DFT results

Calculations on atomic H coadsorbed with Cp on Ru(0001) (Cp preadsorbed at 2.5 per nm²) (slab area 1.59 × 10⁻¹⁴ cm² per cell) with rev-vdW-DF2 yield a net atoms-in-molecules (AIM) charge of the adsorbate of -0.28 e, a ΔWF on adsorption of -0.02 eV and a largest harmonic frequency of the adsorbed species of 1103 cm⁻¹.
Calculations on gaseous Rh(HCOO)Cl2 with PW6B95-D3(BJ)//ωB97X-D3(BJ) yield a singlet–triplet splitting E(S) − E(T) of 19.9 kJ mol⁻¹.
Calculations on the transition state of the gas-phase oxidative addition Mo(CH2CHCH2)Cp(CO) + SiH2Cl2 → MoH(CH2CHCH2)(SiHCl2)Cp(CO) (step 2 of 2 along the singlet reaction coordinate) with ωB97X-D3(BJ) yield a silicon–hydrogen distance for the bond that the reaction cleaves of 1.47 Å, a Si-H Mayer bond order (bond broken by the reaction) of 0.85, a separation of the molybdenum and silicon atoms between which the reaction forms a bond of 2.94 Å, a Mayer bond index of the Mo-Si bond that the reaction creates of 0.25, a separation of the molybdenum and hydrogen atoms between which the reaction forms a bond of 2.40 Å and a Mayer bond index of the Mo-H bond that the reaction creates of 0.09.
Calculations on the reaction O-H* + Ru(cymene)(chd) → O-Ru(cymene)(chd·H)* (Ru(cymene)(chd) = (1,3-cyclohexadiene)(p-cymene)ruthenium) at a full inhibitor layer of (dimethylamino)trimethylsilane (bound by SiMe3(NMe2) + H* → SiC3H9* + C2H7N; 2.8 per nm²) on amorphous SiO2 with 4.1 OH per nm² (1.45 nm² cell, gas at 10 Pa) with transition-state theory on ωB97M-V//r²SCAN+rVV10 (remark: not checked against measurements; a spectator ligand has slipped on or left its metal; one patch of a glass that a learned potential made; the product can fall back, so it assumes a further step that takes 1 s; the slab has a lower form; with estimated vibrations) yield a common logarithm of the net per-site reaction rate in s⁻¹ at 150 °C, competition from other reactions ignored of -33.5, a common logarithm of the net per-site reaction rate in s⁻¹ at 250 °C, competition from other reactions ignored of -29.6 and a common logarithm of the net per-site reaction rate in s⁻¹ at 350 °C, competition from other reactions ignored of -27.4.